Task: estimate the r2SCAN meta-GGA result for Ba3Fe2O5Te in P4/mmm, No. 123.
Answer: largest atomic moment 3.59 μB, magnetisation 0.00 T and lead of parallel spins over the best other order -341 meV per magnetic atom